gaseous Ge(vinyl)4 | PBE0-D3(BJ) | interatomic distance between the central germanium atom and the carbon atom of the ligand 1.938 angstrom | partial charge on the central Ge from IAO population analysis 0.96 e | QTAIM atomic charge q(Ge) at the central atom 1.65 e
gaseous GeMe3(SiMe3)⁺, doublet, cation of: trimethyl(trimethylsilyl)germane | ωB97X-D3(BJ) | distance from central Ge to ligand C 1.933 angstrom | germanium–silicon distance 2.636 angstrom | angle C-Ge-C 116 ° | ∠C–Ge–Si 101 °
gaseous GeMe3F, name: fluorotrimethylgermane | ωB97X-D3(BJ) | distance from central Ge to ligand C 1.939 angstrom | germanium–fluorine distance 1.763 angstrom | angle C-Ge-C 113 ° | ∠C–Ge–F 105 °
gaseous GeMe2, name: dimethylgermanium | ωB97X-D3(BJ) (remark: a structure keeps a stray imaginary mode) | distance from central Ge to ligand C 1.990 angstrom | angle C-Ge-C 95 °
gaseous GeMe(NH2)3 | PBE0-D3(BJ) | interatomic distance between the central germanium atom and the carbon atom of the ligand 1.938 angstrom | r_min(Ge–N), centre to ligand 1.825 angstrom | upper end of the range of central Ge to ligand N distances 1.836 angstrom | partial charge on the central Ge from IAO population analysis 1.31 e | QTAIM atomic charge q(Ge) at the central atom 2.06 e